DFT results

Crystal  System  Functional  Remark  V character at the bottom of the conduction band [%]  Conduction band edge spin splitting (minority minus majority) [eV]
vanadium-doped 2H-WS2 (P63/mmc) at a doping concentration of 2.3×10²¹ cm⁻³ (12.5% of W sites)  bulk layered host at its undoped r2SCAN+rVV10 lattice constants, regularly spaced neutral dopants, without spin-orbit effects  HSE06 on r²SCAN+rVV10 geometries  not checked against measurements  13  0.128